compound; theory; remark; result
amorphous Al0.92Sc0.08O1.5; r2SCAN+rVV10; "a learned potential made the glass; this method failed its lab check; its conductivities tend to be low"; "κAF(100 K) 0.570 W/m-K; κAF(150 K) 0.910 W/m-K; κAF(200 K) 1.17 W/m-K; κAF(250 K) 1.37 W/m-K; κAF(400 K) 1.69 W/m-K; κAF(500 K) 1.80 W/m-K"
amorphous As24Sb7S69; r2SCAN+rVV10; "a learned potential made the glass; this method failed its lab check; its conductivities tend to be low"; κAF(600 K) 0.176 W/m-K
amorphous Zn0.5In0.39Sn0.11Ox; r2SCAN+rVV10; "a learned potential made the glass; this method failed its lab check; its conductivities tend to be low"; "κAF(100 K) 0.453 W/m-K; κAF(150 K) 0.583 W/m-K; κAF(200 K) 0.669 W/m-K; κAF(250 K) 0.727 W/m-K; κAF(400 K) 0.814 W/m-K; κAF(500 K) 0.839 W/m-K"
amorphous hafnium silicon oxynitride (Si/(Hf+Si) = 0.21, N/(N+O) = 0.07); r2SCAN+rVV10; "a learned potential made the glass; this method failed its lab check; its conductivities tend to be low"; κAF(600 K) 0.887 W/m-K
amorphous Zn0.74Si0.14W0.12O1.38; r2SCAN+rVV10; "a learned potential made the glass; this method failed its lab check; its conductivities tend to be low"; "κAF(100 K) 0.405 W/m-K; κAF(150 K) 0.512 W/m-K; κAF(200 K) 0.581 W/m-K; κAF(250 K) 0.628 W/m-K; κAF(400 K) 0.702 W/m-K; κAF(500 K) 0.726 W/m-K"
amorphous Ag0.21Sb0.07S0.72; r2SCAN+rVV10; "a learned potential made the glass; this method failed its lab check; its conductivities tend to be low"; κAF(600 K) 0.206 W/m-K
amorphous silicon aluminum calcium oxynitride (Al/(Si+Al+Ca) = 0.17, Ca/(Si+Al+Ca) = 0.14, N/(N+O) = 0.25); r2SCAN+rVV10; "a learned potential made the glass; this method failed its lab check; its conductivities tend to be low"; κAF(600 K) 1.18 W/m-K
amorphous Ti0.61Bi0.39O1.8; r2SCAN+rVV10; "a learned potential made the glass; this method failed its lab check; its conductivities tend to be low"; "κAF(100 K) 0.372 W/m-K; κAF(150 K) 0.537 W/m-K; κAF(200 K) 0.660 W/m-K; κAF(250 K) 0.748 W/m-K; κAF(400 K) 0.891 W/m-K; κAF(500 K) 0.936 W/m-K"
amorphous Ga23Ge10Se54S13; r2SCAN+rVV10; "a learned potential made the glass; this method failed its lab check; its conductivities tend to be low"; κAF(600 K) 0.183 W/m-K
amorphous Ge0.33Se0.3S0.37; r2SCAN+rVV10; "a learned potential made the glass; this method failed its lab check; its conductivities tend to be low"; "κAF(100 K) 0.146 W/m-K; κAF(150 K) 0.161 W/m-K; κAF(200 K) 0.168 W/m-K; κAF(250 K) 0.172 W/m-K; κAF(400 K) 0.178 W/m-K; κAF(500 K) 0.179 W/m-K"
amorphous Si–C (19 at.% Si and 81 at.% C, 2.140 g/cm3); r2SCAN+rVV10; "a learned potential made the glass; this method failed its lab check; its conductivities tend to be low"; κAF(600 K) 1.45 W/m-K
amorphous Zn0.49Zr0.28Ga0.16Sn0.07O1.43; r2SCAN+rVV10; "a learned potential made the glass; this method failed its lab check; its conductivities tend to be low"; κAF(600 K) 1.02 W/m-K
amorphous silicon aluminum barium oxynitride (Al/(Si+Al+Ba) = 0.23, Ba/(Si+Al+Ba) = 0.12, N/(N+O) = 0.19); r2SCAN+rVV10; "a learned potential made the glass; this method failed its lab check; its conductivities tend to be low"; κAF(600 K) 1.08 W/m-K
amorphous silicon-carbon-nitrogen-hydrogen (9 at.% Si, 63 at.% C, 6 at.% N and 22 at.% H, 2.760 g/cm3); r2SCAN+rVV10; "a learned potential made the glass; the glass is under strong stress; this method failed its lab check; its conductivities tend to be low"; "κAF(100 K) 0.409 W/m-K; κAF(150 K) 0.720 W/m-K; κAF(200 K) 1.00 W/m-K; κAF(250 K) 1.24 W/m-K; κAF(400 K) 1.73 W/m-K; κAF(500 K) 1.92 W/m-K"
amorphous silicon zirconium oxynitride (Zr/(Si+Zr) = 0.22, N/(N+O) = 0.29); r2SCAN+rVV10; "a learned potential made the glass; this method failed its lab check; its conductivities tend to be low"; κAF(600 K) 1.09 W/m-K
amorphous In0.06Se0.67S0.27; r2SCAN+rVV10; "a learned potential made the glass; this method failed its lab check; its conductivities tend to be low"; κAF(600 K) 0.132 W/m-K
amorphous Hf0.57W0.38La0.05O2.35; r2SCAN+rVV10; "a learned potential made the glass; this method failed its lab check; its conductivities tend to be low"; κAF(600 K) 0.685 W/m-K
amorphous Si54B31P15 oxide; r2SCAN+rVV10; "a learned potential made the glass; this method failed its lab check; its conductivities tend to be low"; κAF(600 K) 0.930 W/m-K
amorphous Ge0.07Sb0.35Se0.08S0.5; r2SCAN+rVV10; "a learned potential made the glass; this method failed its lab check; its conductivities tend to be low"; κAF(600 K) 0.180 W/m-K
amorphous La84Al16 oxide; r2SCAN+rVV10; "a learned potential made the glass; this method failed its lab check; its conductivities tend to be low"; κAF(600 K) 0.776 W/m-K
amorphous lanthanum hafnium barium oxynitride (Hf/(La+Hf+Ba) = 0.26, Ba/(La+Hf+Ba) = 0.25, N/(N+O) = 0.13); r2SCAN+rVV10; "a learned potential made the glass; this method failed its lab check; its conductivities tend to be low"; κAF(600 K) 0.706 W/m-K
amorphous Si0.92Mg0.08O1.92; r2SCAN+rVV10; "a learned potential made the glass; the cells have voids; this method failed its lab check; its conductivities tend to be low"; "κAF(100 K) 0.460 W/m-K; κAF(150 K) 0.645 W/m-K; κAF(200 K) 0.775 W/m-K; κAF(250 K) 0.869 W/m-K; κAF(400 K) 1.04 W/m-K; κAF(500 K) 1.10 W/m-K"
amorphous Si73Al27 oxide; r2SCAN+rVV10; "a learned potential made the glass; this method failed its lab check; its conductivities tend to be low"; "κAF(100 K) 0.458 W/m-K; κAF(150 K) 0.648 W/m-K; κAF(200 K) 0.783 W/m-K; κAF(250 K) 0.881 W/m-K; κAF(400 K) 1.06 W/m-K; κAF(500 K) 1.12 W/m-K"
amorphous Al0.56Hf0.34Ti0.1O1.72; r2SCAN+rVV10; "a learned potential made the glass; this method failed its lab check; its conductivities tend to be low"; κAF(600 K) 1.24 W/m-K